Within r²SCAN+rVV10, Hf₃Se₂ (space group I4/mmm) is found to have a largest principal value of the plasma frequency tensor of 4.29 eV.

Na₂Ba₃ (space group I4/mmm) was studied in r²SCAN+rVV10, where its largest principal value of the plasma frequency tensor equals 2.31 eV.